{"compound": "gas-phase reaction SiH3I → SiH2I + H", "method": "PBE0-D3(BJ)", "bond dissociation enthalpy at 298 K [kJ/mol]": 355.2, "reaction entropy at 298 K and 1 bar [J/(mol K)]": 126}
{"compound": "gas-phase reaction WF5Cl → WF4Cl + F", "method": "PBE0-D3(BJ)", "bond dissociation enthalpy at 298 K [kJ/mol]": 442.9, "reaction entropy at 298 K and 1 bar [J/(mol K)]": 156}
{"compound": "gas-phase reaction NbCl4(SMe) → NbCl4 + SMe", "method": "r²SCAN-D4//PBE0-D3(BJ)", "remark": "not checked against measurements", "bond dissociation enthalpy at 298 K [kJ/mol]": 214.6}
{"compound": "gas-phase reaction AlCl3(thf) → AlCl3 + THF", "system": "thf: tetrahydrofuran", "method": "ωB97M-V//PBE0-D3(BJ)", "remark": "this method missed its lab check", "bond dissociation enthalpy at 298 K [kJ/mol]": 155.3, "Gibbs energy of reaction at 298 K and 1 bar [kJ/mol]": 107, "Gibbs energy of reaction at 500 K and 1 bar [kJ/mol]": 73, "Gibbs energy of reaction at 700 K and 1 bar [kJ/mol]": 39}
{"compound": "gas-phase reaction InMe2(OH) → InMe(OH) + Me", "method": "ωB97M-V//PBE0-D3(BJ)", "remark": "not checked against measurements", "bond dissociation enthalpy at 298 K [kJ/mol]": 262.4, "Gibbs energy of reaction at 298 K and 1 bar [kJ/mol]": 218, "Gibbs energy of reaction at 500 K and 1 bar [kJ/mol]": 185, "Gibbs energy of reaction at 700 K and 1 bar [kJ/mol]": 153}
{"compound": "the gas-phase reaction SnF3(OH) → SnF3 + OH", "method": "ωB97M(2)//PBE0-D3(BJ)", "remark": "not checked against measurements", "bond dissociation enthalpy at 298 K [kJ/mol]": 363.4}
{"compound": "gas-phase reaction ZrCp(NH2)3 → ZrCp(NH2)2 + NH2", "method": "ωB97M(2)//PBE0-D3(BJ)", "remark": "not checked against measurements", "bond dissociation enthalpy at 298 K [kJ/mol]": 398.7}
{"compound": "the gas-phase reaction SnCl(OiPr)3 → Sn(OiPr)3 + Cl", "method": "r²SCAN-D4//PBE0-D3(BJ)", "bond dissociation enthalpy at 298 K [kJ/mol]": 358.8}